Computed values

AgSn<sub>2</sub> in Fm-3m, under biaxial strain of -0.8% in the (111) plane / WC (remark: doubtful) / density of states within about 0.2 eV of the Fermi energy: 0.525 states/eV per atom / Fermi velocity averaged over the Fermi surface: 10.19 10⁵ m/s
WTi<sub>5</sub>N<sub>3</sub> in P3m1, in the unit cell of WMo<sub>5</sub>N<sub>3</sub> / vdW-DF2 / density of states within about 0.2 eV of the Fermi energy: 1.040 states/eV per atom
YCu4Ag in F-43m, on the lattice of YPd4Ag / DFT-HSE06 / density of states within about 0.2 eV of the Fermi energy: 0.538 states/eV per atom
Ga<sub>2</sub>InNSb<sub>2</sub> in Imm2 / r2SCAN+SOC / density of states within about 0.2 eV of the Fermi energy: 0.059 states/eV per atom
Cu3Sn4 in C2/m / DFT (LDA) / density of states within about 0.2 eV of the Fermi energy: 0.353 states/eV per atom
In4NAs3 in R3m, -0.8% biaxial strain in the (0001) plane / DFT-HSE06 / density of states within about 0.2 eV of the Fermi energy: 0.061 states/eV per atom / E<sub>strain</sub>: 1.291 meV per atom / mean in-plane stress σ<sub>∥</sub> (positive = tensile): -1.019 GPa
Cu<sub>3</sub>Ir<sub>4</sub>Ge<sub>2</sub> in P-3m1 / DFT-PBEsol / density of states within about 0.2 eV of the Fermi energy: 0.538 states/eV per atom
VNi<sub>2</sub>Si<sub>3</sub> in P-4m2 / vdW-DF3-opt2 / density of states within about 0.2 eV of the Fermi energy: 0.729 states/eV per atom
BaAuZn<sub>2</sub>Si in I4mm / WC / density of states within about 0.2 eV of the Fermi energy: 0.372 states/eV per atom
Cr5Te in Cmmm, at 8 GPa / DFT-PBEsol / density of states within about 0.2 eV of the Fermi energy: 0.808 states/eV per atom
Mg<sub>3</sub>TiPd<sub>4</sub> in P4/mmm / DFT-HSE06 (remark: doubtful) / density of states within about 0.2 eV of the Fermi energy: 0.360 states/eV per atom
SrZrPd<sub>2</sub> in P4/mmm, under biaxial strain of -0.5% in the (001) plane / DFT-HSE06 / density of states within about 0.2 eV of the Fermi energy: 0.545 states/eV per atom / Fermi velocity averaged over the Fermi surface: 4.710 10⁵ m/s / E<sub>strain</sub>: 0.611 meV per atom / mean in-plane stress σ<sub>∥</sub> (positive = tensile): -0.849 GPa
PdNiGe in P4/nmm, uniaxially strained by -0.5% along [001] / DFT (LDA) / density of states within about 0.2 eV of the Fermi energy: 0.155 states/eV per atom / E<sub>strain</sub>: 0.225 meV per atom / uniaxial tensile stress (negative in compression): -1.153 GPa
RuPt<sub>2</sub>Al<sub>4</sub> in R-3m, uniaxial [0001] strain of +2%, laterally clamped / v2-sregTM / density of states within about 0.2 eV of the Fermi energy: 0.261 states/eV per atom
Hf2CrIn in P4/mmm, +1.6% uniaxial strain along [100] / DFT-HSE06 / density of states within about 0.2 eV of the Fermi energy: 0.364 states/eV per atom / Fermi velocity averaged over the Fermi surface: 4.604 10⁵ m/s / E<sub>strain</sub>: 2.671 meV per atom / uniaxial tensile stress (negative in compression): 2.708 GPa
RhCu<sub>5</sub> in P4/mmm / DFT-PBEsol / density of states within about 0.2 eV of the Fermi energy: 0.677 states/eV per atom / Drude ħω_p (rms average over x, y and z): 5.941 eV / Drude plasma frequency for light polarized in the basal plane: 6.568 eV / intraband plasma frequency ω<sub>p</sub> (E ∥ c): 4.428 eV / (ρλ)_avg over directions: 8.180 10⁻¹⁶ Ω m² / basal-plane ρλ: 6.746 10⁻¹⁶ Ω m²